Calculated properties

compound & space group & case & method & remark & result \\
\hline
MgFe2Pd9 & #123 & - & GGA-PBEsol & - & density of states N(E) averaged over approximately E_F ± 0.4 eV 0.859 states/eV per atom; spin polarization near E_F -25.38 %; highest spin moment of any atom 3.260 μ_B \\
TiRh2Ni & #123 & - & HISS & - & density of states N(E) averaged over approximately E_F ± 0.4 eV 0.574 states/eV per atom \\
WSi2C3 & #156 & neutral C vacancy defect (next to 3 Si and 1 W), 24-atom cell & HSE & - & density of states N(E) averaged over approximately E_F ± 0.4 eV 0.255 states/eV per atom \\
HfRhNi4 & F-43m & Cu substituting for Rh, 1 in 4 & optB86b-vdW & - & density of states N(E) averaged over approximately E_F ± 0.4 eV 1.176 states/eV per atom \\
Pd3AuSb8 & #148 & - & r²SCAN+SOC & - & density of states N(E) averaged over approximately E_F ± 0.4 eV 0.331 states/eV per atom \\
Ca3Pd2Au & Cmmm & neutral Au vacancy, 24-atom cell & DFT-LDA & - & density of states N(E) averaged over approximately E_F ± 0.4 eV 0.387 states/eV per atom \\
Sr5Pd2Ag & #69 & neutral interstitial N atom, 32-atom cell & HISS & - & density of states N(E) averaged over approximately E_F ± 0.4 eV 0.459 states/eV per atom \\
Pt9Pd2Zn & #123 & neutral Zn vacancy defect, 48-atom cell & r²SCAN+SOC & - & density of states N(E) averaged over approximately E_F ± 0.4 eV 1.126 states/eV per atom \\
Ag5ZnIn & #123 & neutral In interstitial, 28-atom cell & r²SCAN+SOC & - & density of states N(E) averaged over approximately E_F ± 0.4 eV 0.283 states/eV per atom \\
tantalum(III) nitride & #194 & - & r²SCAN+D3(BJ)+SOC & - & density of states N(E) averaged over approximately E_F ± 0.4 eV 0.159 states/eV per atom \\
Ca2MgZn4Al3 & #115 & neutral Zn antisite on the Al site (5-fold site), 30-atom cell & rev-vdW-DF2 & - & density of states N(E) averaged over approximately E_F ± 0.4 eV 0.442 states/eV per atom \\
Sc5Pd4Si6 & #71 & - & HSE & - & density of states N(E) averaged over approximately E_F ± 0.4 eV 0.214 states/eV per atom \\
Sr3CoZnO6 & R-3c & In substituting for Zn, 1 in 4 & AM05 & - & density of states N(E) averaged over approximately E_F ± 0.4 eV 0.368 states/eV per atom; spin polarization near E_F -66.82 %; total magnetization of the cell 2.998 μ_B; highest spin moment of any atom 0.689 μ_B \\
Y3Cu2Ga9 & #12 & Pb substituting for Ga (6-fold site), 1 in 18 & HSE & - & density of states N(E) averaged over approximately E_F ± 0.4 eV 0.254 states/eV per atom \\
ZrMoS4 & P-3m1 & N substituting for S (site 4 of 4), 1 in 32 & HSE & - & density of states N(E) averaged over approximately E_F ± 0.4 eV 0.126 states/eV per atom \\
HfZrPd4In2 & #187 & neutral Zr interstitial, 32-atom cell & HISS & - & density of states N(E) averaged over approximately E_F ± 0.4 eV 0.384 states/eV per atom \\
YRhBi2 & #12 & Au substituting for Rh, 1 in 8 & HSE & doubtful: the cells may differ in a second way, such as a distortion that only some of them made, so their differences needn't come from the stated change & density of states N(E) averaged over approximately E_F ± 0.4 eV 0.399 states/eV per atom \\
TiRhSi & #62 & - & SCAN+rVV10 & - & density of states N(E) averaged over approximately E_F ± 0.4 eV 0.682 states/eV per atom \\
CaZrP2 & #166 & - & r²SCAN+D3(BJ)-ATM & - & density of states N(E) averaged over approximately E_F ± 0.4 eV 0.132 states/eV per atom \\
sudovikovite (platinum(IV) selenide) & - & - & GGA-PBEsol & - & density of states N(E) averaged over approximately E_F ± 0.4 eV 0.262 states/eV per atom \\
SrAg3Ga & #107 & - & HSE & - & density of states N(E) averaged over approximately E_F ± 0.4 eV 0.378 states/eV per atom \\
YCoGe & #129 & neutral Co antisite on the Y site, 24-atom cell & N12 & - & density of states N(E) averaged over approximately E_F ± 0.4 eV 0.918 states/eV per atom; spin polarization near E_F -3.04 %; total magnetization of the cell 2.291 μ_B; highest spin moment of any atom 1.292 μ_B \\
TiNbV4 & #216 & Zr substituting for Nb, 1 in 4 & BLYP & - & density of states N(E) averaged over approximately E_F ± 0.4 eV 1.643 states/eV per atom \\
MgYAl & #157 & - & SCAN+rVV10 & - & density of states N(E) averaged over approximately E_F ± 0.4 eV 0.334 states/eV per atom \\